First-principles data

- rutile-type vanadium difluoride, +1% (001) biaxial strain: PBE+U hole effective mass (harmonic mean over directions) 3.071 m₀, maximum atom-resolved spin moment 2.793 μ_B, strain energy E<sub>s</sub> 1.167 meV per atom, half-trace of the in-plane stress tensor (compression negative) 1.385 GPa
- orthorhombic GaAlB<sub>2</sub>P<sub>4</sub> (Pmm2): rVV10 hole effective mass (harmonic mean over directions) 0.731 m₀
- rhombohedral CaMnC<sub>2</sub>O<sub>6</sub> (R-3), in the unit cell of CaMgC<sub>2</sub>O<sub>6</sub>: DFT-PBEsol (remark: doubtful) hole effective mass (harmonic mean over directions) 3.176 m₀
- AlB5N6 (Amm2), at 4 GPa: rev-vdW-DF2 (remark: doubtful) hole effective mass (harmonic mean over directions) 1.152 m₀
- monoclinic Sc<sub>2</sub>TaNbO<sub>8</sub> (C2): DFT-r2SCAN (remark: doubtful) hole effective mass (harmonic mean over directions) 2.307 m₀
- monoclinic Cu<sub>2</sub>PbO<sub>2</sub> (C2/c): PBE+rVV10L (remark: doubtful) hole effective mass (harmonic mean over directions) 1.483 m₀
- PbSi3C4 (P3m1): DFT-PBE (remark: doubtful: the gap is so narrow that the bands may be inverted) hole effective mass (harmonic mean over directions) 0.569 m₀
- cubic GaB<sub>3</sub>P<sub>4</sub> (P-43m): DFT-PBEsol (remark: doubtful: the gap is so narrow that the bands may be inverted) hole effective mass (harmonic mean over directions) 0.239 m₀
- orthorhombic Ba<sub>2</sub>SrTi<sub>3</sub>O<sub>9</sub> (Cmmm), at 10 gigapascals: GLLB-SC (remark: doubtful) hole effective mass (harmonic mean over directions) 1.820 m₀
- Pb5STe4 (I4/mmm), +1.5% biaxial strain in the (001) plane: DFT-r2SCAN hole effective mass (harmonic mean over directions) 0.143 m₀, strain energy E<sub>s</sub> 5.454 meV per atom, half-trace of the in-plane stress tensor (compression negative) 1.695 GPa
- monoclinic ordered Cd<sub>0.25</sub>Zn<sub>0.75</sub>O (Cm), uniaxial strain ε = -1% along [100]: GLLB-SC hole effective mass (harmonic mean over directions) 0.612 m₀
- trigonal ScYAl<sub>2</sub>O<sub>6</sub> (P-3m1), -2% (0001) biaxial strain: DFT (LDA) hole effective mass (harmonic mean over directions) 1.181 m₀
- α-beryllium dichloride, -2% (100) biaxial strain: r2SCAN+D3(BJ) (remark: doubtful) hole effective mass (harmonic mean over directions) 2.918 m₀
- orthorhombic scandium orthotantalate (ScTaO<sub>4</sub>) (Cmc2<sub>1</sub>): DFT-PBEsol (remark: doubtful) hole effective mass (harmonic mean over directions) 1.429 m₀
- corundum-type gallium sesquioxide, uniaxial strain ε = -2% along [0001]: DFT-r2SCAN hole effective mass (harmonic mean over directions) 1.484 m₀, strain energy E<sub>s</sub> 3.857 meV per atom, applied uniaxial stress (σ > 0 for tension) -6.083 GPa
- trigonal ordered SnS<sub>0.5</sub>Se<sub>1.5</sub> (P-3m1), (0001) in-plane biaxial strain of +1%, no out-of-plane cell relaxation: DFT (LDA) hole effective mass (harmonic mean over directions) 0.638 m₀
- SrPbTiSnO6 (Pmm2): DFT-r2SCAN hole effective mass (harmonic mean over directions) 0.674 m₀
- cubic hafnium(IV) silicate (HfSiO<sub>4</sub>) (F-43m): PBE+rVV10L (remark: doubtful) hole effective mass (harmonic mean over directions) 1.957 m₀
- orthorhombic silver orthothiophosphate (Ag<sub>3</sub>PS<sub>4</sub>) (Pmn2<sub>1</sub>), +1.2% (001) biaxial strain: DFT (LDA) hole effective mass (harmonic mean over directions) 1.092 m₀
- rhombohedral ordered Si<sub>1.5</sub>Ge<sub>1.5</sub>N<sub>4</sub> (R3), uniaxial strain ε = +4.5% along [0001]: PBE+D3(BJ) (remark: doubtful) hole effective mass (harmonic mean over directions) 1.356 m₀
- orthorhombic YSc<sub>2</sub>In<sub>2</sub>N<sub>5</sub> (Immm), +1.6% (001) biaxial strain: rev-vdW-DF2 (remark: doubtful) hole effective mass (harmonic mean over directions) 0.257 m₀
- NbBiO5 (Cc): optB88-vdW hole effective mass (harmonic mean over directions) 2.337 m₀
- monoclinic Sb<sub>6</sub>Se<sub>2</sub>Te<sub>7</sub> (C2/m): r2SCAN+D3(BJ) hole effective mass (harmonic mean over directions) 0.112 m₀
- monoclinic Fe<sub>2</sub>GeS<sub>2</sub>Se (Pc), uniaxial strain ε = -2.4% along [001]: DFT-PBEsol (remark: doubtful) hole effective mass (harmonic mean over directions) 0.547 m₀
- KSrHfBiO6 (F-43m), +1.5% biaxial strain in the (111) plane, other dimensions held: DFT-PBE (remark: doubtful) hole effective mass (harmonic mean over directions) 1.424 m₀
- monoclinic InGaScAlO<sub>6</sub> (Cm), -1.5% (001) biaxial strain: DFT-PBEsol (remark: doubtful) hole effective mass (harmonic mean over directions) 4.073 m₀
- orthorhombic BaSrZr<sub>2</sub>O<sub>6</sub> (Imm2), at 4 gigapascals: DFT (LDA) (remark: doubtful) hole effective mass (harmonic mean over directions) 2.381 m₀
- rock-salt barium monoselenide: PBE+D3(BJ) hole effective mass (harmonic mean over directions) 0.464 m₀
- titanium(II) bromide (TiBr<sub>2</sub>), 2D form, uniaxial strain of -1.2% parallel to the shortest primitive vector: r2SCAN+rVV10 hole effective mass (harmonic mean over directions) 1.992 m₀, strain energy E<sub>s</sub> 1.303 meV per atom, in-plane uniaxial stress (+ tensile, − compressive) -0.946 N/m
- tetragonal LaYAl<sub>2</sub>O<sub>6</sub> (I-42m), +2% (100) biaxial strain: DFT-PBE hole effective mass (harmonic mean over directions) 0.975 m₀
- tetragonal Cu<sub>2</sub>GaVSe<sub>4</sub> (I-4): DFT-PBE (remark: doubtful) hole effective mass (harmonic mean over directions) 0.854 m₀
- Ba2LaTaO6 (R-3), -0.75% uniaxial strain along [0001]: DFT-PBE (remark: doubtful) hole effective mass (harmonic mean over directions) 1.991 m₀